Ir(111), with a quarter layer of O in fcc hollows (2×2), surface Ir atom (bonded to H and 9 Ir; 1.2 Å below the adsorbate-free surface's top heavy atom) beside intact adsorbed SiH2Cl2, coverage 0.98 per nm²
functional: r2SCAN ΔSCF on r2SCAN+rVV10 geometries
remark: its lab check passed, but had no case like this; at best metastable, as a reacted form is lower
core-level Ir 4f7/2 binding energy (from the Fermi level, calibrated to one measured line): 60.33 eV
core-level Ir 4f7/2 binding-energy shift (relative to the substrate's own line): -0.47 eV
initial-state part of the Ir 4f7/2 shift (relative to the substrate's own line): -0.53 eV
final-state (screening) part of the Ir 4f7/2 shift (relative to the substrate's own line): 0.06 eV